Within r2SCAN, orthorhombic Ge3 Mg2 Pd1 Sr4 (No. 71) is found to have a formation energy per atom of -0.50 eV/atom.